DFT results

* tetragonal Co2MnSn (P4/mmm, no. 123): r²SCAN log moment slope with log volume 0.97, hydrostatic bulk modulus 154 GPa
* YFe2Ga (Pmma): r²SCAN log moment slope with log volume 0.75, hydrostatic bulk modulus 89.1 GPa
* monoclinic Zr3Au4Zn2 (C2/m, no. 12): r²SCAN log moment slope with log volume 4.85, hydrostatic bulk modulus 134 GPa
* tetragonal Fe5Al4 (I4/mmm, no. 139): r²SCAN log moment slope with log volume 0.63, hydrostatic bulk modulus 138 GPa
* Ti6Co5Rh (Immm): r²SCAN log moment slope with log volume 2.00, hydrostatic bulk modulus 168 GPa
* CoAu3Zn4 (P4/mmm): r²SCAN log moment slope with log volume 1.00, hydrostatic bulk modulus 134 GPa
* monoclinic CuCr2O5 (C2/c, no. 15): r²SCAN+U log moment slope with log volume 0.75, hydrostatic bulk modulus 171 GPa
* cubic Fe4PdPt (F-43m, no. 216): r²SCAN log moment slope with log volume 0.48, hydrostatic bulk modulus 188 GPa
* tetragonal V3Ni4Pt (I4/mmm, no. 139): r²SCAN log moment slope with log volume 5.67, hydrostatic bulk modulus 227 GPa
* tetragonal Zr5MnSb2 (I4/mcm, no. 140): r²SCAN log moment slope with log volume 0.89, hydrostatic bulk modulus 111 GPa
* tetragonal Sr2RuNbO6 (I4/m, no. 87): r²SCAN log moment slope with log volume 0.13, hydrostatic bulk modulus 184 GPa
* tetragonal Ti5Co4Ni (P4/mmm, no. 123): r²SCAN log moment slope with log volume 2.01, hydrostatic bulk modulus 162 GPa